Calculated properties

DFT-r2SCAN predicts that the V-C pair (V on Cu's site and interstitial C) in Cu (Fm-3m, no. 225) (3.06 Å pair in a 108-site cell, 3 host atoms common to both first shells, C–Cu coordination number 6) has a d_min(C-Cu) of 1.90 Å.